Calculated properties

Task: estimate the GGA-PBEsol result for WLaN3 in Cmcm.
Answer: m_e* 1.01 m₀